α-cristobalite SiO2(101) surface with 4.9 single silanol groups per nm², C atom (in C7H11HfN; bonded to H, 2 C and Hf; one of 5 alike) of the adsorbed product of the step O-Hf(C5H5)(NMe2)2* + H → O-Hf(C5H5)(NMe2)* + HNMe2 (earlier: HfCp(NMe2)3 binds at O-H and loses NMe2 as HNMe2), at a coverage of 0.61/nm² by r²SCAN ΔSCF on r²SCAN+rVV10 geometries (remark: its lab check passed, but had no case like this; the product may have lower forms) -> C 1s XPS binding energy referred to the vacuum level of the surface before adsorption and calibrated to a single measured peak 289.64 eV